Calculated properties

r2SCAN meta-GGA gives Lu2OF4 [P4_2/m] a V/N of 13 Å^3/atom.
r2SCAN meta-GGA predicts that MoRhB4 [Pmma] has a bulk modulus K of 288 GPa.
r2SCAN meta-GGA gives Ti7CaN8 [Fm-3m] an E_form of -1.8 eV/atom.
r2SCAN+D4 gives the (150) surface of BiICl4 [C2/c] a surface energy per unit area of 0.1 J/m².